Calculated properties

Formula  Case  Method  Remark  Result
MgO(100) (clean surface)  C atom (bonded to 3 H and C; one of 2 alike) of intact adsorbed ZnEt2, surface coverage 0.71 nm⁻²  PBEsol ΔSCF on r²SCAN+rVV10 geometries  its lab check passed, but had no case like this  C 1s BE (vs. E_vac of the adsorbate-free surface, one-point calibration to experiment) 289.05 eV
Ru(0001) (clean surface)  C atom (bonded to H and C, and to 3 Ru of the surface; one of 2 alike) of intact adsorbed C2H2, surface coverage 0.99 nm⁻²  RPBE ΔSCF on r²SCAN+rVV10 geometries  -  E_B(C 1s) (E_F = 0, calibrated to one experimental line) 283.92 eV
AlN(0001) with 0.75 F per top-layer Al atom  C atom (in C2H6Al; bonded to 3 H and Al) of reacted AlMe2Cl (split into C2H6Al (on Al and F) and Cl (on Al)), surface coverage 1.00 nm⁻²  r²SCAN ΔSCF on r²SCAN+rVV10 geometries  its lab check passed, but had no case like this; the slab has an unscreened polarization field; the slab's own field lowers the top's lines by roughly 0.55 eV against the substrate's; other products may be lower  C 1s BE (vs. E_vac of the adsorbate-free surface, one-point calibration to experiment) 289.65 eV
dehydrated amorphous SiO2 with strained, exposed Si sites and 1.4 free OH/nm²  C atom (bonded to 3 H and N; one of 2 alike) of intact adsorbed SiMe3(NMe2), surface coverage 0.69 nm⁻²  HSE06 ΔSCF on r²SCAN+rVV10 geometries  its lab check passed, but had no case like this; one small patch, and a learned potential made the glass; the surface is metastable, as it has a lower form  C 1s BE (vs. E_vac of the adsorbate-free surface, one-point calibration to experiment) 291.98 eV
monoclinic HfO2(-111) hydroxylated to 2.3 bridged and 2.3 terminal OH groups/nm²  C atom (in C9H21O3Ti; bonded to 3 H and C; one of 6 alike) of the adsorbed product of the step O-H* + Ti(OiPr)4 → O-Ti(OiPr)3* + iPrOH, surface coverage 0.76 nm⁻²  r²SCAN ΔSCF on r²SCAN+rVV10 geometries  its lab check passed, but had no case like this; the product may have lower forms  C 1s BE (vs. E_vac of the adsorbate-free surface, one-point calibration to experiment) 289.81 eV
gaseous triethoxoaluminium (Al(OEt)3)  C atom (bonded to 3 H and C; one of 3 alike), isolated gas-phase molecule  PBEsol ΔSCF on r²SCAN+rVV10 geometries  its lab check passed, but lacked some of these elements  C 1s XPS binding energy on the vacuum scale with single-line experimental calibration 290.52 eV; XPS chemical shift of C 1s vs. C bonded to 4 H in CH4(g) -0.32 eV
gaseous (dimethylamino)silane (SiH3(NMe2))  C atom (bonded to 3 H and N; one of 2 alike), isolated molecule  PBEsol ΔSCF on r²SCAN+rVV10 geometries  -  C 1s XPS binding energy on the vacuum scale with single-line experimental calibration 291.54 eV; XPS chemical shift of C 1s vs. C bonded to 4 H in CH4(g) 0.70 eV
clean, distorted cubic TaN(100) surface  C atom (bonded to 3 H and C) of intact adsorbed EtSH, surface coverage 0.65 nm⁻²  r²SCAN ΔSCF on r²SCAN+rVV10 geometries  its lab check passed, but had no case like this; the thin slab distorts; the surface is metastable, as it has a lower form; the slab is probably too thin, so it may be 0.4 eV off; a charge-transfer final state, so the main line may lie higher  E_B(C 1s) (E_F = 0, calibrated to one experimental line) 286.70 eV
bare Cu(111)  C atom (bonded to 3 H and Al; one of 2 alike) of intact adsorbed AlMe2F, coverage 1.14 per nm²  PBEsol ΔSCF on r²SCAN+rVV10 geometries  its lab check passed, but had no case like this  E_B(C 1s) (E_F = 0, calibrated to one experimental line) 282.84 eV
Mo(110), with half a layer of O in threefold hollows (2×1)  C atom (bonded to 3 H and Hf, and to 2 Mo of the surface) of intact adsorbed HfCp2Me2, coverage 0.89 per nm²  r²SCAN ΔSCF on r²SCAN+rVV10 geometries  its lab check passed, but had no case like this; at best metastable, as a reacted form is lower  E_B(C 1s) (E_F = 0, calibrated to one experimental line) 284.52 eV
amorphous Al2O3 with 7.2 OH per nm²  C atom (bonded to 3 H and N) of intact adsorbed MeNH2, coverage 0.90 per nm²  HSE06 ΔSCF on r²SCAN+rVV10 geometries  one small patch, and a learned potential made the glass; the surface is metastable, as it has a lower form  C 1s BE (vs. E_vac of the adsorbate-free surface, one-point calibration to experiment) 291.84 eV
pristine am-InGaZnO4 surface  C atom (bonded to 2 H and 2 C; one of 2 alike) of intact adsorbed Ru(EtCp)2, surface coverage 0.86 nm⁻²  PBEsol ΔSCF on r²SCAN+rVV10 geometries  its lab check passed, but had no case like this; one small patch, and a learned potential made the glass; a bond of the surface opens  C 1s BE (vs. E_vac of the adsorbate-free surface, one-point calibration to experiment) 291.56 eV
bare Rh(111)  C atom (in C6H18N3Si; bonded to 3 H and N; C-N 1.47 Å; one of 5 alike) of reacted SiH(NMe2)3 (split into C6H18N3Si (on Rh) and H (on Rh)), coverage 1.01 per nm²  PBEsol ΔSCF on r²SCAN+rVV10 geometries  its lab check passed, but had no case like this; other products may be lower  E_B(C 1s) (E_F = 0, calibrated to one experimental line) 285.38 eV
gaseous dimanganese decacarbonyl (Mn2(CO)10)  C atom (bonded to O and Mn; one of 10 alike), isolated gas-phase molecule  PBEsol ΔSCF on r²SCAN+rVV10 geometries  its lab check passed, but lacked some of these elements  C 1s XPS binding energy on the vacuum scale with single-line experimental calibration 293.59 eV; XPS chemical shift of C 1s vs. C bonded to 4 H in CH4(g) 2.75 eV
Ir(111) with a quarter monolayer of O adsorbed at fcc hollows in a (2×2) pattern  C atom (in C10H28N5Ta; bonded to 3 H and N; one of 9 alike) of reacted Ta(NMe2)5 (split into C10H28N5Ta (on Ir and O) and 2 × H (on Ir)), surface coverage 0.98 nm⁻²  PBEsol ΔSCF on r²SCAN+rVV10 geometries  its lab check passed, but had no case like this; other products may be lower  E_B(C 1s) (E_F = 0, calibrated to one experimental line) 285.54 eV
Si(100)-(2×1):Cl with Cl–Si–Si–Cl dimers  C atom (in CH3; bonded to 3 H, and to Si of the surface) of reacted InMe3 (split into C2H6ClIn (with Cl from the slab, with no bond to the surface) and CH3 (on Si)), surface coverage 0.85 nm⁻²  HSE06 ΔSCF on r²SCAN+rVV10 geometries  its lab check passed, but had no case like this; other products may be lower  C 1s BE (vs. E_vac of the adsorbate-free surface, one-point calibration to experiment) 289.47 eV